First-principles data

Crystal  Symmetry  Case  Theory  Remark  Activation energy of diffusion at a fixed vacancy concentration [eV]
intermetallic OsAl  Pm-3m  vacancy-mediated Re diffusion, on Al's site, paired with a vacancy of Al  RPBE on r2SCAN geometries  the same calculation in r2SCAN missed its lab check  4.66